First-principles data

HSE06 hybrid DFT predicts that trigonal Mn1 Rh3 Sc2 (P-3m1, no. 164) (remark: doubtful: it includes the strain energy of another functional's geometry) has a heat of formation of -1.09 eV atom⁻¹.

DFT-LDA gives the (110) facet of orthorhombic Hf1 Si4 Ti1 (F222, no. 22) (film thickness 6.3 Å) a near-Fermi-level density of states (DOS, window half-width ≈ 0.2 eV) of 0.560 states/eV per atom.

r²SCAN+SOC predicts that the $\mathrm{Ca_{Sc}}$ defect (8-fold site) in hexagonal Sc5 Si3 (P6$_{3}$/mcm, no. 193) (substituted fraction x = 1/30) has a substitutional energy of 1.24 eV.

r²SCAN+D3(BJ) gives the neutral $\mathrm{V_{O}}$ defect in rhombohedral Cl1 H1 O1 Th1 (R-3m, no. 166) (32 atoms/cell) an average outward breathing displacement of the defect's nearest neighbours of -0.054 Å and a maximum atomic displacement in the host lattice of 0.188 Å.

HSE03 predicts that the $\mathrm{Bi_{Te}}$ defect (site 1 of 3) in rhombohedral Cd2 Mg2 Se1 Te3 (R3m, no. 160) (substituted fraction x = 1/12) has a calculated largest spacing between adjacent energy levels near the Fermi level of 0.933 eV and a calculated HOMO-LUMO energy gap ΔE$_{HL}$ of 0.000 eV.

r2SCAN meta-GGA gives the $\mathrm{Sb_{S}}$ defect (3-fold site) in triclinic Cu2 S4 Tl2 Zr1 (P-1, no. 2) (substituted fraction x = 1/12) (remark: doubtful: the moment doesn't fit the electron count, so bands are partly filled on this k-mesh) a net spin magnetisation per cell of 0.778 μ_B and a maximum local spin moment of 0.103 μ_B.

HSE06 hybrid DFT predicts that a (110) film of Rb2TeO2F4 (about 10 Å thick ({10-10} on the underlying hexagonal axes), with Cs for the outermost Rb) has a VBM depth below vacuum of 6.69 eV.

DFT (PBEsol) predicts that the neutral $\mathrm{W_{Mo}}$ defect (site 1 of 3) in tetragonal Mo6 Nb1 W1 (P4/mmm, no. 123) (32-atom supercell, elemental reference states) has a defect formation enthalpy ΔH$_{f}$ of -0.04 eV.

BEEF-vdW predicts that Mo substituting for V in A15 V3Sn (Pm-3n) (16.7% Mo) has a near-Fermi-level density of states (DOS, window half-width ≈ 0.4 eV) of 1.232 states/eV per atom.

r²SCAN+rVV10+SOC predicts that the $\mathrm{Pt_{Ir}}$ defect in tetragonal Ir1 Mg1 Zn2 (I4/mmm, no. 139) (substituted fraction x = 1/9) (remark: doubtful: it includes the strain energy of another functional's geometry) has a substitutional energy of -0.90 eV.

HSE06 hybrid DFT predicts that a (101) film of Sr2YCu3O6 (about 11 Å thick (on the ordered crystal's own axes), with Zn for the outermost Cu) (remark: doubtful) has an electron work function of 3.22 eV.

HSE12s predicts that the (111) facet of cubic H6 Na2 Pd1 (Fm-3m, no. 225) (film thickness 8.3 Å) has a conduction band minimum below the vacuum level of 2.11 eV.

HSE06 hybrid DFT predicts that the (100) facet of tetragonal Al5 Ni2 Ti1 (I4/mmm, no. 139) (film thickness 5.9 Å) has an electron work function of 4.58 eV.

r2SCAN meta-GGA predicts that the $\mathrm{Nb_{Sr}}$ defect in cubic SrFeO$_{3}$ (substituted fraction x = 1/8) has a lattice parameter a of 3.856 Å, an avg. dopant–NN distance (12 neighbors) of 2.517 Å and a volumetric strain based on volume per atom of 2.347 %.

r2SCAN meta-GGA gives orthorhombic Ag1 Ni2 Pd2 Sn1 (Imm2, no. 44) a heat of formation of 0.01 eV atom⁻¹.

optB86b-vdW gives the $\mathrm{Bi_{Sn}}$ defect (6-fold site) in hexagonal Sn6 V6 Y1 (P6/mmm, no. 191) (substituted fraction x = 1/18) a near-Fermi-level density of states (DOS, window half-width ≈ 0.4 eV) of 0.674 states/eV per atom.

r²SCAN+SOC predicts that the (110) facet of triclinic Hg1 In6 Te4 (P-1, no. 2) (film thickness 12.1 Å) has an electron work function of 4.42 eV.

DFT (PBEsol) predicts that monoclinic Ag1 Ba1 Te3 V1 (P2$_{1}$/m, no. 11) (remark: without LO-TO splitting) has a highest-frequency Γ mode without LO–TO splitting of 208 1/cm.

BEEF-vdW gives orthorhombic F6 Ta1 Zn1 (Immm, no. 71) (remark: doubtful: the average over energy may be far from the value at the Fermi level itself, and can even change the other way) a near-Fermi-level density of states (DOS, window half-width ≈ 0.4 eV) of 1.035 states/eV per atom.

r²SCAN+SOC predicts that the (100) facet of tetragonal Ga1 Rh1 Ru1 Ta1 (I-4m2, no. 119) (film thickness 10.3 Å) has an electron work function of 4.65 eV.

DFT (PBEsol) gives the (11-20) surface of Li3NdBi2 (P-3m1) (4.7 Å film) an average nearest-neighbor distance ⟨d$_{NN}$⟩ of 2.866 Å, a slab thickness between the outermost nuclei of 2.982 Å and a minimum distance between any two atoms of 2.786 Å.

HISS gives the neutral $\mathrm{V_{Ti}}$ defect (site 3 of 4) in monoclinic C3 Hf1 Ti5 (C2/m, no. 12) (36 atoms/cell) a near-Fermi-level density of states (DOS, window half-width ≈ 0.4 eV) of 0.415 states/eV per atom.

DFT (PBEsol) gives a neutral Ag vacancy in CsAgCl2 (P4/nmm) (32-atom cell) (remark: doubtful) a net spin magnetisation per cell of 0.413 μ_B and a maximum local spin moment of 0.049 μ_B.

SevenNet-l3i5 (machine-learned potential) predicts that the (100) facet of orthorhombic Cs1 H1 O1 (Pnma, no. 62) (film thickness 4.4 Å) has a surface energy per unit area of 0.12 J/m2.

r2SCAN meta-GGA gives triclinic Ba1 Si1 Te3 (P-1, no. 2) a heat of formation of -0.88 eV atom⁻¹.

PET-MAD-S 1.6 (machine-learned potential) predicts that the $\mathrm{Mo_{V}}$ defect in L12 VCo$_{3}$ (substituted fraction x = 1/8) has a substitutional energy of 0.84 eV.

r²SCAN-L predicts that N substituting for O (site 1 of 9) in GaAlO3 (Cm) (1 in 27) has a net spin magnetisation per cell of 1 μ_B and a maximum local spin moment of 0.580 μ_B.

mTASK predicts that the $\mathrm{Er_{Ca}}$ defect in K2NiF4-type Ca$_{2}$SiO$_{4}$ (substituted fraction x = 1/10) has a net spin magnetisation per cell of 2.031 μ_B and a maximum local spin moment of 2.207 μ_B.

r2SCAN meta-GGA predicts that V5Si (Cmmm) has a volume per atom of 13.0 Å³ per atom.

vdW-DF predicts that the neutral $\mathrm{V_{Ca}}$ defect in monoclinic Ca2 Cu4 Ga2 La1 (C2/m, no. 12) (27-atom supercell, elemental reference states) (remark: doubtful: it includes the strain energy of another functional's geometry) has a defect formation enthalpy ΔH$_{f}$ of 2.01 eV.

DFT (PBEsol) predicts that the $\mathrm{Au_{Pt}}$ defect in orthorhombic Ga2 Ir1 La1 Pt1 (Cmme, no. 67) (substituted fraction x = 1/6) has a near-Fermi-level density of states (DOS, window half-width ≈ 0.4 eV) of 0.519 states/eV per atom.

r2SCAN meta-GGA gives monoclinic Cr1 Rb1 Se4 Sn1 (Pm, no. 6) a calculated largest spacing between adjacent energy levels near the Fermi level of 0.280 eV and a calculated HOMO-LUMO energy gap ΔE$_{HL}$ of 0.280 eV.